{"formula": "RaCd2P2", "sg": "#139", "case": "neutral vacant P site (Va_P), 25-atom host supercell", "xc": "PBEsol", "remark": "doubtful", "net spin moment of the cell [μB]": 0.002, "largest spin moment on one atom [μB]": 0.000}
{"formula": "cementite-type Cr3C(001) surface", "case": "8.9 Å thick", "xc": "r2SCAN+rVV10", "density of states within about 0.2 eV of the Fermi level [states/eV per atom]": 0.723}
{"formula": "Ca3Cu7ZnAg", "sg": "#166", "xc": "MS-PBEl", "density of states within about 0.4 eV of the Fermi level [states/eV per atom]": 0.434}
{"formula": "MgZnS2", "sg": "Pmn21", "case": "(110) surface, 10.1 Å film", "xc": "HSE03", "theoretical band gap [eV]": 3.65}
{"formula": "FePd2Ni7", "sg": "#10", "xc": "PBEsol", "density of states within about 0.4 eV of the Fermi level [states/eV per atom]": 1.274, "spin polarisation near the Fermi level [%]": -55.88, "largest spin moment on one atom [μB]": 2.780}
{"formula": "RuRh4(10-11) surface", "sg": "#166", "case": "6.9 Å thick", "xc": "HSE06", "density of states within about 0.2 eV of the Fermi level [states/eV per atom]": 0.886}
{"formula": "TaRuCoGa(110) surface", "sg": "#216", "case": "8.5 Å thick", "xc": "AM05", "remark": "doubtful: it includes the strain energy of another functional's geometry", "surface energy [J/m2]": 2.31}
{"formula": "Ga5Ge", "sg": "#65", "xc": "HSE06", "remark": "doubtful: it includes the strain energy of another functional's geometry", "formation energy [eV/atom]": 0.13}
{"formula": "C15b MgPrNi4", "case": "neutral vacant Mg site (Va_Mg), 24-atom host supercell", "xc": "r2SCAN", "net spin moment of the cell [μB]": 5.19, "largest spin moment on one atom [μB]": 1.897}
{"formula": "BaCo2Si2", "sg": "#139", "xc": "MACE-MPA-0 (machine-learned potential)", "remark": "without LO-TO splitting", "highest zone-center phonon frequency [cm-1]": 342}
{"formula": "VHf3TaS10", "sg": "#156", "case": "neutral vanadium-on-Hf antisite (site 1 of 3), 45-atom host supercell", "xc": "r2SCAN+D3(BJ)", "mean outward shift of the defect site's first shell of neighbours [Å]": -0.101, "largest shift of a host atom [Å]": 0.117}
{"formula": "NiSeS", "sg": "P213", "case": "(001) surface, 8.5 Å film", "xc": "HISS", "remark": "doubtful", "theoretical smallest direct gap [eV]": 0.993}
{"formula": "Cs2ZnSnSe4", "sg": "I-42m", "xc": "HSE06", "volume [Å³/atom]": 33.2}
{"formula": "BaLa2S4", "sg": "I-42d", "case": "Rb substituting for Ba, 1 in 4", "xc": "r2SCAN", "lattice constant a [Å]": 8.957, "lattice constant c [Å]": 8.985, "mean distance from the doped site to its 8 nearest neighbours [Å]": 3.246, "change in volume per atom [%]": 0.064}
{"formula": "TaNb2P3", "sg": "Cm", "case": "neutral Nb-on-Ta antisite (site 2 of 2), 48-atom cell, from the pure elements", "xc": "PET-OMat-S (machine-learned potential)", "formation energy [eV]": -0.12}
{"formula": "TiMoN2(10-10) surface", "sg": "#164", "case": "9.8 Å thick", "xc": "r2SCAN", "density of states within about 0.2 eV of the Fermi level [states/eV per atom]": 0.414}